Simulation summary

| Crystal | Symmetry | System | Functional | Remark | Formation energy [eV] |
|---|---|---|---|---|---|
| NbPt3 | I4/mmm | neutral B_i center, Pt-rich limit, 36-atom supercell | BEEF-vdW | doubtful: it includes the strain energy of another functional's geometry | 1.55 |
| Ag5Al3 | C2/m | neutral Ag vacancy (site 1 of 3), 24-atom cell, Ag-rich | r²SCAN | - | 0.62 |
| CaCoNiGe2 | I-4m2 | neutral V_Co center, 25-atom supercell, referenced to the pure elements | GGA-PBEsol | - | 0.62 |
| MnSn4 | Fmmm | neutral Mn_i center, Mn-rich limit, 30-atom supercell | SevenNet-0 (machine-learned potential) | - | 0.63 |
| BaPt4Al6 | P-6m2 | neutral Al vacancy (12-fold site), 33-atom cell, from the pure elements | MACE-MPA-0 (machine-learned potential) | - | 1.84 |
| BaSr2Ca4 | P3m1 | neutral Sr_Ba center, 28-atom supercell, referenced to the pure elements | HSE | doubtful: it includes the strain energy of another functional's geometry | -0.09 |
| Zr2TiGeO8 | C2/m | neutral V_Zr center, 36-atom supercell, referenced to the pure elements | vdW-DF-cx | doubtful: it includes the strain energy of another functional's geometry | 17.07 |
| ordered Mg0.125Zn0.875O | C2 | neutral V_Zn center (site 4 of 4), 32-atom supercell, referenced to the pure elements | rev-vdW-DF2 | doubtful: it includes the strain energy of another functional's geometry | 5.76 |
| NiCu2Al | I-4m2 | neutral Al_Ni center, 32-atom supercell, referenced to the pure elements | vdW-DF | doubtful: it includes the strain energy of another functional's geometry | 0.88 |
| BaPd2Ag4 | I4/mmm | neutral V_Ba center, 28-atom supercell, referenced to the pure elements | GGA-PBEsol | - | 2.59 |
| Cs5F4Cl | C2/m | neutral H_i center, 30-atom supercell, referenced to the pure elements | GGA-PBEsol | doubtful: the cell's symmetry or starting geometry may have kept it from a lower structure | 2.92 |
| MgTi2Pt2 | P4/mbm | neutral Mg_Ti center, 30-atom supercell, referenced to the pure elements | r²SCAN | - | 0.58 |
| W2Mo2S5Te3 | P3m1 | neutral V_W center (next to 3 S and 3 Te), 48-atom supercell, referenced to the pure elements | r2SCAN+rVV10 | - | 3.27 |
| Zr3Ge3N8 | Imm2 | neutral V_N center (next to 3 Ge and 1 Zr), 28-atom supercell, referenced to the pure elements | PET-OMAD-S (machine-learned potential) | - | 1.53 |
| Ta2Pt9In | P4/mmm | neutral Pt vacancy (site 2 of 4), 24-atom cell, from the pure elements | r²SCAN | - | 1.82 |
| AuInBi | P3m1 | neutral Bi_In center (site 3 of 3), 36-atom supercell, referenced to the pure elements | HSE | doubtful: it includes the strain energy of another functional's geometry | 0.50 |
| Sc4AuSe3 | P2/c | neutral H_i center, 32-atom supercell, referenced to the pure elements | HSE | doubtful: it includes the strain energy of another functional's geometry | 0.08 |
| ZrMoN2 | P-6m2 | neutral V_N center (next to 2 Mo and 3 Zr), 32-atom supercell, referenced to the pure elements | HSE | doubtful: it includes the strain energy of another functional's geometry | 1.90 |
| FeRh2S4 | I41/amd | neutral C_i center, 28-atom supercell, referenced to the pure elements | BLYP | doubtful: it includes the strain energy of another functional's geometry | 2.96 |
| Pd12AuIn3 | P4/mmm | neutral V_Pd center (site 3 of 5), 32-atom supercell, referenced to the pure elements | GGA-PBEsol | - | 1.25 |
| Y3Pd3Ag2 | P63/mcm | neutral V_Ag center, 32-atom supercell, referenced to the pure elements | rev-vdW-DF2 | doubtful: it includes the strain energy of another functional's geometry | 1.25 |
| Y2Sc4O9 | Cm | neutral O interstitial, 30-atom cell, from the pure elements | SevenNet-0 (machine-learned potential) | - | 1.33 |
| GaAl5P3Sb3 | Pmm2 | neutral Ga-on-P antisite (site 2 of 2), 24-atom cell, from the pure elements | HSE | doubtful: it includes the strain energy of another functional's geometry | 3.35 |
| Ba4MgIn | P4/mmm | neutral Mg_Ba center (13-fold site), 24-atom supercell, referenced to the pure elements | r²SCAN | - | 0.87 |